Simulation summary

At the DFT-PBEsol level, BaGe (space group Cmcm, #63) (+2% uniaxial strain along [001], other dimensions held) shows a mean nearest-neighbour (NN) spacing of 3.040 Å, a shortest center-to-vertex distance in the Ge coordination polyhedron of 2.653 Å and a longest Ge–neighbour distance in the first coordination sphere of 2.653 Å.
At the DFT (LDA) level, SrPbTiSnO6 (space group Pmm2) (on the lattice of BaSrTiSnO6) shows a mean nearest-neighbour (NN) spacing of 2.051 Å and a mean bond length between the Pb site and its 12 nearest neighbours of 2.845 Å.
According to DFT-PBEsol, Sr2GaMnO5F (space group Pmmm) (+4.5% shear strain between [100] and [001]) (remark: not the ground state) has a mean nearest-neighbour (NN) spacing of 2.036 Å, a shortest center-to-vertex distance in the Sr coordination polyhedron of 2.572 Å and a longest Sr–neighbour distance in the first coordination sphere of 2.845 Å.
At the DFT-PBEsol level, Ga3PAs2 (space group Imm2, #44) (+2.25% shear strain between [010] and [100]) shows a mean nearest-neighbour (NN) spacing of 2.388 Å, a shortest center-to-vertex distance in the As coordination polyhedron of 2.439 Å and a longest As–neighbour distance in the first coordination sphere of 2.450 Å.